First-principles data

- PtRh<sub>2</sub>Mo (space group Cmmm): r2SCAN density 14.29 g/cm³, mean distance to the nearest neighbour 2.722 Å, mean distance from Mo to its 12 nearest neighbours 2.733 Å
- K3BiF6 (space group R3): r2SCAN density 3.716 g/cm³, mean distance to the nearest neighbour 2.371 Å, lattice constant a 6.551 Å, lattice constant c 15.88 Å, mean distance from K to its 6 nearest neighbours 2.660 Å
- AlClI2 (space group P1): r2SCAN+D3(BJ) density 4.083 g/cm³, mean distance to the nearest neighbour 2.538 Å, lattice constant a 6.488 Å, lattice constant b 6.687 Å, lattice constant c 7.138 Å, mean distance from I to its 2 nearest neighbours 2.732 Å
- Au<sub>6</sub>PdCd (space group I4/mmm): r2SCAN density 16.70 g/cm³, mean distance to the nearest neighbour 2.887 Å, lattice constant a 4.083 Å, lattice constant c 16.71 Å, mean distance from the Cd site to its 12 nearest neighbours 2.896 Å